| Formula | Space group | Case | Theory | Remark | Result |
|---|---|---|---|---|---|
| Hf2PTe2 | C2/m | - | BEEF-vdW | - | density of states within about 0.4 eV of the Fermi level 0.332 states/eV per atom |
| NiPtAl2 | P4/mmm, No. 123 | +0.8% uniaxial strain along [001] | GGA-PBEsol | without LO-TO splitting | highest zone-center phonon 344 cm-1 |
| TiNbNi8Ga2 | P-1, No. 2 | - | PET-OMat-S (machine-learned potential) | - | transverse speed of sound in a polycrystal 2.650 km/s; elastic Debye temperature 384.3 K |
| Li2InScSe3S | P1, No. 1 | - | r2SCAN+SOC | - | electron effective mass 0.80 m_e |